Simulation summary

Formula; Space group; Case; Theory; Remark; EA [eV]
CdZnS2; P-4m2; (100) surface, ending in CdS over ZnS, from the bulk band edges; HSE06 hybrid DFT; -; 3.96
rhombohedral Sn₂K₂O₃ (011̄2); -; outermost layer Sn₂O₂, subsurface K₂O, from the bulk band edges; r2SCAN meta-GGA; -; 2.22
WY₃O₇ (001); C222₁; outermost layer Y₂O₃, subsurface 2 O, from the bulk band edges; HSE06 hybrid DFT; -; 1.56
AgB₂S₄O₁₆ (100); P1̄; outermost layer O, subsurface SO₂, from the bulk band edges; r2SCAN meta-GGA; -; 7.95
BeCd₃Te₄ (210); P4̄3m; outermost layer Be (out of CdBe), subsurface Te, half a layer of Cd and Te, from the bulk band edges; HSE06 hybrid DFT; -; 3.49
Rb₂TeSe₂ (110); Cmc2₁; outermost layer Rb, subsurface Se and Te, from the bulk band edges; HSE06 hybrid DFT; -; 2.89
GaCrB₂O₆ (011̄2); R3̄; outermost layer half a layer of O, subsurface half a layer of B₂O₂, half a layer of O and GaCr, from the bulk band edges; HSE06 hybrid DFT; -; 4.11
ordered HgGe₀.₅Si₀.₅P₂ (110); I4̄; outermost layer P, subsurface HgSi, from the bulk band edges; r2SCAN meta-GGA; -; 4.28
InBiS₃ (001); P2₁/m; outermost layer S, subsurface Bi, from the bulk band edges; HSE06 hybrid DFT; -; 4.51
ScCrF6; Fm-3m; (110) surface, ending in half a plane of F over ScCrF2, from the bulk band edges; r²SCAN+U; -; 5.56
VGa₃O₇ (112̄0); R3m; outermost layer GaO, subsurface O, from the bulk band edges; r2SCAN meta-GGA; -; 4.60
Ba₃IrC₃N₃ (112̄0); P6₃/m; outermost layer N (out of BaN), subsurface Ba, N, C, Ba (out of BaN) and BaCN, from the bulk band edges; r2SCAN meta-GGA; -; 1.36
WTaO₅ (112̄); C2/c; outermost layer O, subsurface O, O and Ta₂W₂O₄, from the bulk band edges; HSE06 hybrid DFT; -; 5.19
IrSc₂BiO₈ (100); Cmmm; outermost layer O, subsurface O, from the bulk band edges; r2SCAN meta-GGA; -; 5.86
NbBa₂F₈ (130); Cm; outermost layer F, subsurface F, from the bulk band edges; HSE06 hybrid DFT; -; 3.15
GaCo₄CuS₈ (110); F4̄3m; outermost layer half a layer of S, subsurface CuCo₂GaS₄, from the bulk band edges; r2SCAN meta-GGA; -; 5.32
SnBeAg₂S₄ (103); I4̄2m; outermost layer S, subsurface Sn, from the bulk band edges; r2SCAN meta-GGA; -; 4.94
scheelite-type potassium pertechnetate (101); -; outermost layer K, subsurface O, from the bulk band edges; HSE06 hybrid DFT; -; 2.94
ferric sulphate (101̄4); R3̄; outermost layer O, subsurface Fe₂O₃, from the bulk band edges; r²SCAN+U; -; 5.58
Ga₂TeSe₄ (100); I4/m; outermost layer 2 Se, subsurface Ga₂Te, from the bulk band edges; HSE06 hybrid DFT; -; 4.24
CuNd₃GeS₇ (101̄0); P6₃; outermost layer S, subsurface S and Nd, from the bulk band edges; HSE06 hybrid DFT; 4f levels left out; 3.60
InLaBa₃O₆ (101̄1); R3̄c; outermost layer half a layer of BaLa, subsurface O, from the bulk band edges; r2SCAN meta-GGA; -; -0.44
FeCr2Se4; C2/m; (001) surface, ending in Se over Cr, from the bulk band edges; r2SCAN meta-GGA; -; 4.91
AlCd₂AgTe₄ (110); I4̄2m; outermost layer Te, subsurface 2 Cd, from the bulk band edges; r²SCAN+rVV10; -; 4.08
Ba2V2O7; C2/m; (11-1) surface, ending in 2 O over V, from the bulk band edges; HSE06 hybrid DFT; -; 2.96
SrSc2S4; Pnma; (101) surface, ending in S over ScS, S and S, from the bulk band edges; r2SCAN meta-GGA; -; 4.73
TlCuHfSe3; Cmcm; (010) surface, ending in half a plane of Tl over 2 Se, from the bulk band edges; HSE06 hybrid DFT; -; 2.98
InPd₂Hf₂Sb (001); I4̄2d; outermost layer half a layer of Pd, subsurface Hf₂InSb, from the bulk band edges; HSE06 hybrid DFT; -; 3.79
SiAsSe₃ (011̄8); R3̄; outermost layer Se, subsurface Se, As (out of SiAs), Si (out of SiAs), Se, Se and Se, from the bulk band edges; HSE06 hybrid DFT; -; 3.79
CuSr₂F₆ (110); Cmce; outermost layer half a layer of F, subsurface Sr, from the bulk band edges; r2SCAN meta-GGA; -; 3.68
pyrite-type ruthenium diselenide (111); -; outermost layer 3 Se, subsurface Se, from the bulk band edges; HSE06 hybrid DFT; -; 5.28
potassium holmium tungstate (001); C2/c; outermost layer O, subsurface O and O, from the bulk band edges; HSE06 hybrid DFT; 4f levels left out; 3.45